C4H4N2O3 (No. 2), external pressure of 3 GPa by rVV10 -> calculated smallest valence-to-conduction band gap at the same k-point 2.453 eV